{"compound": "the reaction MoBr* → Mo* + Br* on Si-terminated tetragonal MoSi2(112)", "method": "rev-vdW-DF2", "r(Mo···Br) of the scissile bond in the transition structure [Å]": 3.28, "ν‡ (magnitude of the imaginary frequency, fixed slab) [cm-1]": 48, "net atomic Bader charges summed over the adsorbate in the transition state [e]": -0.37, "ΔZPE‡ (forward) [eV]": -0.01}
{"compound": "bulk NiO crystal", "space_group": "Fm-3m", "system": "etch reaction NiO(s) + 2 CH3OH(g) → Ni(OCH3)2(g) + H2O(g)", "method": "rev-vdW-DF2//r2SCAN+rVV10", "remark": "only r2SCAN+rVV10 has a lab check's verdict", "overall reaction energy per atom removed [eV]": 1.60}
{"compound": "decomposition of adsorbed SiH3N(C(CH3)(NCH3))(CH3) to adsorbed N,N'-dimethylacetamidinate and adsorbed SiH3 over Ru(0001)", "system": "Me-amd: N,N'-dimethylacetamidinate", "method": "r2SCAN+rVV10//rev-vdW-DF2", "remark": "the same calculation in rev-vdW-DF2 missed its lab check; it probably has a faster way to split; only an estimate, as no saddle converged; a reactant or product has no intact minimum", "apparent activation energy relative to the gas-phase reactant [eV]": -3.36}
{"compound": "gaseous YCp2(iBu)", "method": "PBE0-D3(BJ)", "permanent dipole moment [D]": 0.59, "orbital energy of the HOMO [eV]": -5.66, "calculated ε_LUMO − ε_HOMO [eV]": 4.57, "vibrational zero-point energy [kJ/mol]": 753.7, "standard molar entropy at 298 K [J/(mol K)]": 523, "harmonic IR peak position of the most intense band [cm-1]": 790}